Computed values

the intermediate in the aqueous cleavage of the Si-O bond of Si(OSiH3)2(CH3)-OSiH3 (a cluster model of a low-k organosilicate) by OH⁻ with N(CH3)4⁺ (3 further explicit waters, etchant at 1 mol/L, its parts already together, associative path; at this point: adduct) was studied in B3LYP-D4/C-PCM, where its Si–O distance to the leaving group equals 1.697 Å.
Within B3LYP-D4/C-PCM, the second transition state in the aqueous cleavage of the Si-O bond of Si-OH at a corner of the cube Si8O12, whose other corners bear H (a cluster model of SiO2) by HF with H3O⁺ (3 further explicit waters, etchant at 1 mol/L, its parts already together, associative path; at this point: H transfer) is found to have a Si–O distance to the leaving group of 1.754 Å and a magnitude of the imaginary frequency ν‡ of 416 cm-1.
Within B3LYP-D4/C-PCM, the second intermediate in the aqueous cleavage of the Si-O bond of SiF3-OSi(OH)3 (a cluster model of SiO2) by water (helped by NH4⁺) (3 further explicit waters, etchant at 1 mol/L, associative path; at this point: adduct) is found to have a Si–O distance to the leaving group of 1.653 Å.
aqueous Si(CH3)(OH)2-OSiH3 (before any attack on the bond shown by the dash) was studied in B3LYP-D4/C-PCM, where its Si–O distance to the leaving group equals 1.635 Å.
Within B3LYP-D4/C-PCM, the first intermediate on the reaction path for Si–O cleavage by NH2O⁻(aq) in SiO2 modeled as the SiF3-OSiH3 cluster (3 further explicit waters, etchant at 1 mol/L, associative path; at this point: adduct) is found to have a Si–O distance to the leaving group of 1.643 Å, a Si–N bond distance (new bond) of 1.930 Å and a ∠(new bond, bond to LG) of 88 deg.
the first transition state in the aqueous cleavage of the Si-O bond of SiF2-O in the ring SiF2O(SiH2O)4 (a cluster model of SiO2) by water (3 further explicit waters, in pure water, associative path; at this point: Si-O forms) was studied in B3LYP-D4/C-PCM, where its Si–O distance to the leaving group equals 1.613 Å, its magnitude of the imaginary frequency ν‡ equals 136 cm-1, its bond-forming Si–O distance equals 2.200 Å and its angle of the bond being formed to the leaving-group bond equals 81 deg.
the second transition state in the aqueous cleavage of the Si-O bond of Si(OH)2-O in the ring Si(OH)2O(Si(OH)2O) (a cluster model of strained SiO2) by acid hydrolysis with H3O⁺ (3 further explicit waters, etchant at 1 mol/L, associative path; at this point: Si-O breaks and 2 H transfers) was studied in B3LYP-D4/C-PCM (remark: the vibrations don't confirm a saddle), where its Si–O distance to the leaving group equals 1.829 Å and its magnitude of the imaginary frequency ν‡ equals 18 cm-1.
the third transition state in the aqueous cleavage of the Si-O bond of Si(OH)-O at a corner of the prism Si6O9, on the edge between its two triangles, whose other corners bear H (a cluster model of SiO2) by water (3 further explicit waters, in pure water, associative path; at this point: Si-O breaks and 2 H transfers) was studied in B3LYP-D4/C-PCM, where its Si–O distance to the leaving group equals 2.101 Å and its magnitude of the imaginary frequency ν‡ equals 386 cm-1.
Within B3LYP-D4/C-PCM, the second saddle point on the path by which water, aided by H2SO4, cleaves the Si–O bond of the SiO2 model compound SiF3-OSi(OH)3 in aqueous solution (3 further explicit waters, etchant at 1 mol/L, its parts already together, associative path; at this point: 2 H transfers) is found to have a Si–O distance to the leaving group of 1.632 Å and a magnitude of the imaginary frequency ν‡ of 88 cm-1.
the intermediate in the aqueous cleavage of the Si-O bond of Si(OH)-O at a corner of the cage Si4O6, whose other corners bear H (a cluster model of SiO2) by HF (3 further explicit waters, etchant at 1 mol/L, associative path; at this point: adduct) was studied in B3LYP-D4/C-PCM, where its Si–O distance to the leaving group equals 1.695 Å, its Si–F bond distance (new bond) equals 1.714 Å and its ∠(new bond, bond to LG) equals 90 deg.
Within B3LYP-D4/C-PCM, the second transition state in the aqueous cleavage of the Si-O bond of Si(OH)3-OC2H5 (a cluster model of deposited SiO2) by HF2⁻ (3 further explicit waters, etchant at 1 mol/L, associative path; at this point: 2 H transfers) is found to have a Si–O distance to the leaving group of 1.805 Å and a magnitude of the imaginary frequency ν‡ of 579 cm-1.
Within B3LYP-D4/C-PCM, the third intermediate in the aqueous cleavage of the Si-O bond of Si(OH)2-O in the ring Si(OH)2O(Si(OH)2O)3 (a cluster model of SiO2) by HF (3 further explicit waters, etchant at 1 mol/L, associative path; at this point: adduct) is found to have a Si–O distance to the leaving group of 1.999 Å, a Si–F bond distance (new bond) of 1.676 Å and a ∠(new bond, bond to LG) of 177 deg.
the second intermediate in the aqueous cleavage of the Si-O bond of Si-OH at a corner of the cage Si4O6, whose other corners bear H (a cluster model of SiO2) by F⁻ (3 further explicit waters, etchant at 1 mol/L, associative path; at this point: adduct) was studied in B3LYP-D4/C-PCM, where its Si–O distance to the leaving group equals 1.740 Å, its Si–F bond distance (new bond) equals 1.706 Å and its ∠(new bond, bond to LG) equals 90 deg.
Within B3LYP-D4/C-PCM, the first transition state in the aqueous cleavage of the Si-O bond of Si(OSiH3)2(CH3)-OSiH3 (a cluster model of a low-k organosilicate) by water (helped by NH4⁺) (3 further explicit waters, etchant at 1 mol/L, associative path; at this point: Si-O forms and 2 H transfers) is found to have a Si–O distance to the leaving group of 1.827 Å, a magnitude of the imaginary frequency ν‡ of 649 cm-1, a bond-forming Si–O distance of 1.819 Å and an angle of the bond being formed to the leaving-group bond of 176 deg.
Within B3LYP-D4/C-PCM, the eighth transition state in the aqueous cleavage of the Si-O bond of Si(NH2)2(OH)-OSiH3 (a cluster model of silicon oxynitride) by water (helped by H3PO4) (3 further explicit waters, etchant at 1 mol/L, associative path; at this point: H transfer) is found to have a Si–O distance to the leaving group of 1.857 Å and a magnitude of the imaginary frequency ν‡ of 635 cm-1.
Within B3LYP-D4/C-PCM, the second intermediate in the aqueous cleavage of the Si-O bond of Si(OH)3-OAl(OH)2(H2O) (a cluster model of a silicate of Al) by water (helped by H3PO4) (3 further explicit waters, etchant at 1 mol/L, associative path; at this point: adduct) is found to have a Si–O distance to the leaving group of 1.841 Å.